Task: estimate the rev-vdW-DF2 result for the reaction TiO(CH3CH(CH3)O)* → TiO* + CH3CH(CH3)O* on N/Ti-terminated TiN(100).
Answer: Ti-O bond length in the transition state (breaking bond) 3.62 Å, magnitude of the TS imaginary frequency with the slab atoms held fixed 41 cm-1, net charge on the adsorbate at the saddle point (Bader partitioning) -0.63 e and zero-point energy contribution to the forward activation barrier -0.03 eV

Task: estimate the PBE0-D3(BJ)//ωB97X-D3(BJ) result for the prereaction complex for the ligand exchange HfH3F(g) + AlH3(g) → HfH4(g) + AlH2F(g) (singlet spin state) (remark: not checked against measurements).
Answer: H − H(separated reactants) at 298 K -181.1 kJ/mol

Q: What does rev-vdW-DF2 give for an adatom of H on free-standing monolayer WSe2 (2H) under 2% biaxial compression (remark: the same atoms are lower as another defect; such values missed their lab check)?
A: The donor level (0/+) above Ev is 0.55 eV, the donor level (0/+) below Ec is 1.00 eV, the (+1/0) transition level referenced to vacuum is -4.69 eV, the acceptor level (-/0) above Ev is 1.24 eV, the acceptor level (-/0) below Ec is 0.31 eV and the (0/-1) transition level referenced to vacuum is -4.00 eV.

Task: estimate the ωB97M-V/SMD//B3LYP-D4 result for the TS1 structure for attack of H3PO4 on Sn(OH)2F-OSn(OH)3 (a molecular model of SnO2) leading to Sn–O cleavage in water (3 further explicit waters, etchant at 1 mol/L, a path on which the metal first binds the new group; at this point: Sn-O forms and H transfer).
Answer: Sn(central)–O(leaving) Wiberg index 0.40, intrinsic atomic orbital partial charge on the central tin atom 2.03 e, leaving O atom charge (IAO) -0.85 e and Sn-O WBO (bond being formed) 0.06

Task: estimate the rev-vdW-DF2 result for CH3O* dissociating to CH3* + O* on Al/Cu-terminated θ-CuAl2(101) (remark: not checked against measurements).
Answer: reaction energy for separately adsorbed reactants and products -1.20 eV

Q: What does RPBE on rescaled r2SCAN geometries give for an extra Ar atom in amorphous MoN (mean over cells, without zero-point energy) (remark: not checked against measurements; the glass itself settled at a site, which makes this unsure; a most stable site has a host atom moved to another place, and a lower one may have been missed; a site's energy may be too low, if the glass itself settled; a learned potential made the glass)?
A: The solution energy of argon at the most stable site per atom, w.r.t. Ar gas is 3.89 eV.

Task: estimate the PBE0-D3(BJ) on r2SCAN+rVV10 geometries result for one Ne atom in Al3O3N in non-crystalline form (energetically preferred site in one glass model, centered 2.2 Å from the nearest atom of the unperturbed network, closest approach Ne–O at 2.36 Å) (remark: not checked against measurements; a learned potential made the glass).
Answer: incorporation energy E_inc (free-gas reference, negative means bound) 0.71 eV

Task: estimate the r2SCAN+rVV10 result for the band of the torsion of CH3 bonded to Si (mixed with the skeletal bend at OH bonded to two Al; skeletal bend at Al bonded to six O; 4 modes per cell) at the reacting site before the step O-SiMe3* + AlMe3 → O-AlMe2* + SiMe4 (earlier: SiMe3(NMe2) binds at O-H and loses NMe2 as HNMe2) on hydroxylated α-Al2O3(0001) with a bridging OH density of 15.3 nm⁻² (cell area 1.4 nm²) (remark: such values missed their lab check in r2SCAN+rVV10; less sure, as it couples to atoms that were held).
Answer: mean harmonic wavenumber weighted by IR intensity 344 cm-1 and ν̃_harm with H replaced by ²H 300 cm-1

Task: estimate the r2SCAN+rVV10 result for Sr on Al's site in In3AlAs4 in P-43m (an ordered alloy).
Answer: shortest Sr–As separation, defect charge 0 2.91 Å, Δr(Sr) from the lattice site, q = 0 0.62 Å, shortest Sr–As separation, defect charge -1 2.91 Å and Δr(Sr) from the lattice site, q = -1 0.45 Å

Q: What does r2SCAN give for the magnesium-silicon pair (MgSi–SiC) in 4H-silicon carbide in P63mc (4H polytype, charge -1, C3v symmetry, local vibrational mode: the 2nd highest of 4, mostly of atoms other than the defect's Mg, 2-fold degenerate, in a phonon gap)?
A: The fractional contribution to the mode kinetic energy from a C neighbour 2.40 Å away from the Mg of the defect is 0.51, the maximum kinetic energy distribution (KED) fraction among the 3 carbon atoms 2.03 Å from the defect's magnesium is 0.06, the fraction of the mode's kinetic energy on a C atom 2.03 Å from the defect's Mg atom (2nd largest fraction among 3 such atoms) is 0.06, the mode KE fraction on one C at 2.03 Å from defect Mg (3rd highest of 3 values) is 0.05, the fractional contribution to the mode kinetic energy from a Si neighbour 2.63 Å away from the Mg of the defect is 0.04 and the kinetic energy fraction of the mode localized on the larger contributor of the 2 Si neighbors at 2.62 Å from the defect Mg is 0.04.

Task: estimate the rev-vdW-DF2 result for the splitting of adsorbed CHCCHC into adsorbed CCHCC and one hydrogen adatom on the silicon-terminated (210) face of HfSi (axis lengths b < c < a) (remark: this method missed its lab check).
Answer: activation energy from the adsorbed reactant 1.18 eV

Q: What does ωB97M-V/SMD//B3LYP-D4 give for the transition state in the aqueous cleavage of the Ti-N bond of TiF3-NHTi(OH)3 (a cluster model of the oxidised surface of a nitride of Ti) by water (3 further explicit waters, in pure water, hydrolysis; at this point: Ti-N breaks)?
A: The Ti(central)–N(leaving) Wiberg index is 0.05, the intrinsic atomic orbital partial charge on the central titanium atom is 1.60 e and the leaving N atom charge (IAO) is -0.85 e.